DFT results

| formula | system | theory | remark | result |
|---|---|---|---|---|
| (2×1)-reconstructed Si(100) surface with each dimer atom capped by a single H | band of the umbrella of CH3 bonded to Si (3 modes per cell) at the reacting site after the step Si-H* + SiMe3(NMe2) → Si-SiMe3* + HNMe2, cell area 1.2 nm² | DFT-PBEsol | not checked against measurements; the product may have lower forms; rough, from few k-points | sum of the two in-plane components of the infrared intensity per cell 41 km/mol |
| amorphous SiO2 with 4.1 OH/nm² | band of the bend of OH bonded to Si (mixed with the Si-O stretch of OH bonded to Si; motion of the slab's own bonds; the lower in wavenumber of 2 such; one mode per cell) at the reacting site before the step O-H* + O-SiH3* → (O)2SiH2* + H2 (earlier: SiH3(NiPr2) binds at O-H and loses NiPr2 as HNiPr2), cell area 1.5 nm² | DFT-PBEsol | not checked against measurements; one small patch, and a learned potential made the glass | infrared band strength per cell for out-of-plane polarisation 3.4 km/mol |